Computed values

Y2In2S (R-3m) was studied in r²SCAN, where its lowest ω_opt(Γ) (< 0 if imaginary) equals 48.56 cm-1.